Calculated properties

Q: What does r²SCAN give for KNi2Sb2P2 in Immm (+4.5% shear strain between [010] and [001])?
A: The theoretical band-gap energy is 0.00 eV.